r²SCAN gives ZnHfN2 (space group R-3m) (spin-paired calculation) a calculated least direct gap of 3.02 eV.
HSE06 predicts that SbB3O6 (space group C2) has a calculated least direct gap of 5.85 eV and a calculated band gap with spin-orbit coupling of 5.29 eV.
r²SCAN predicts that luzonite-type In0.25Ga0.75P has a calculated least direct gap of 1.59 eV.
Measurements on TiS3 (P21/m) find a band gap of 1.3 eV. r²SCAN+rVV10 gives TiS3 (space group P21/m) (spin-paired calculation) a calculated least direct gap of 0.50 eV.